{"formula": "non-crystalline InGaZnO4", "case": "interstitial H (charge 0; as H on metal; nearest metals Zn at 1.7 Å, In at 2.1 Å, In at 2.7 Å, In at 3.1 Å and Ga at 3.3 Å)", "xc": "HSE06 on r2SCAN geometries", "remark": "not checked against measurements; a learned potential made the glass; the structure isn't a minimum in HSE06; this form is never the stable one in HSE06", "standard deviation of the whole ESR pattern from In, Ga and H hyperfine splittings [mT]": 28.6, "standard deviation of the whole ESR pattern from In, Ga and H hyperfine splittings (without the nucleus that adds most) [mT]": 19.1, "participation ratio of the spin (as a share of a cell of about 170 atoms)": 0.035}